First-principles data

Compound; Symmetry; System; Functional; Remark; Result
Si2TiZr(010) slab; Pmc2_1, #26; t_film = 5.1 Å; r2SCAN; -; average DOS within approximately ±0.2 eV of the Fermi level 1.055 states/eV per atom
gold(001) slab; Im-3m, #229; t_film = 14.9 Å; PW91; -; average DOS within approximately ±0.2 eV of the Fermi level 0.290 states/eV per atom
thorium dodecaboride(001) slab; Fm-3m, #225; t_film = 11.3 Å; rVV10; -; average DOS within approximately ±0.2 eV of the Fermi level 0.288 states/eV per atom
AgAsIP; Pmm2, #25; -; PBE+D3(BJ); -; "average DOS within approximately ±0.2 eV of the Fermi level 0.370 states/eV per atom; mean magnitude of the group velocity on the Fermi surface 7.039 10⁵ m/s"
Pb; -; (0001) film, about 12 Å thick; PW91; doubtful; average DOS within approximately ±0.2 eV of the Fermi level 0.605 states/eV per atom
PTe2Ti2; R-3m, #166; nanosheet, 1 ML; optB88-vdW; -; average DOS within approximately ±0.2 eV of the Fermi level 0.464 states/eV per atom
Zr3TaSe8; P2/m; sheet, 1 layer; optB88-vdW; -; average DOS within approximately ±0.2 eV of the Fermi level 0.317 states/eV per atom
SbTe4V(100) slab; Pmn2_1, #31; t_film = 5.4 Å; PBEsol; -; average DOS within approximately ±0.2 eV of the Fermi level 0.521 states/eV per atom
YPb3; Pm-3m; (111) surface, 14.1 Å film; r2SCAN; -; average DOS within approximately ±0.2 eV of the Fermi level 0.553 states/eV per atom
AlB2-type zirconium boride(11-20) slab; P6/mmm, #191; t_film = 4.7 Å; LDA; -; average DOS within approximately ±0.2 eV of the Fermi level 0.389 states/eV per atom
AgAl3CoNi; P3m1, #156; -; r2SCAN; -; average DOS within approximately ±0.2 eV of the Fermi level 0.439 states/eV per atom
InNi2Sc2(100) slab; P4/mbm, #127; t_film = 7.1 Å; PBE; doubtful; average DOS within approximately ±0.2 eV of the Fermi level 0.680 states/eV per atom